| compound | system | method | remark | result |
|---|---|---|---|---|
| interstitial O near the interface of amorphous HfO2 on amorphous InGa3Zn2O8 | 0.1 Å into the amorphous HfO2 from interface 2, bonded to 1 In + 2 O at charge +2, bonded to 2 Ga + 1 In + 1 Zn at charge -2 | HISS | one site in one model; a metastable level in HSE06; the glass itself may hold the carrier; the defect moves or rebonds away from this site; the same calculation in HSE06 missed its lab check | ε(0/-1) − E_VBM, a-InGa3Zn2O8 3.54 eV |
| In_i point defect near the interface of a-Al2O3 on a-InGa3Zn2O8 | 2.8 Å into the amorphous InGa3Zn2O8 from interface 1, bonded to 6 O at charge +3, bonded to 1 Ga + 3 O at charge +1 | TASK | one site in one model; a metastable level in HSE06; the glass itself may hold the carrier; the same calculation in HSE06 missed its lab check | ε(+2/+1) − E_VBM, a-InGa3Zn2O8 1.77 eV |